| Formula | Space group | Functional | Remark | Mixing energy relative to LaBiO2I2 and LaBiO2Br2 in the P4mm structure [meV/atom] |
|---|---|---|---|---|
| LaBiO2IBr | Imm2 | vdW-DF-C09 | doubtful: it includes the strain energy of another functional's geometry | 14.75 |